Computed values

Compound  Case  Functional  Remark  Result
(0001)-oriented crystalline SiO$_{2}$ (α-quartz) with 9.7 geminal surface hydroxyls per nm²  adsorbed atomic S, coverage = 0.70/nm2  r²SCAN on r²SCAN+rVV10 geometries  at best metastable, as a reacted form is lower  vacuum level with the adsorbate relative to that of the adsorbate-free surface 0.37 eV
rutile (101) TiO$_{2}$/HfO$_{2}$ SL  single-domain P21/c phase at 0 K, repeating sequence of 3 and 1 cation layers, strain clamped at the stress-free state, undistorted rutile axes  r²SCAN+rVV10 with PBEsol's Born charges and ε∞  this method missed its lab check; the rutile cell can't hold a distortion that may lower it; functionals disagree on whether it's polar; undoped rutile TiO2 comes out much too soft  mean zero-frequency dielectric permittivity ε(0) 284; cross-plane static dielectric constant κ 99.4; static dielectric constant ε$_{0}$ in the a direction 197; total (electronic + ionic) dielectric constant along b 465; static permittivity ε$_{c}$ 189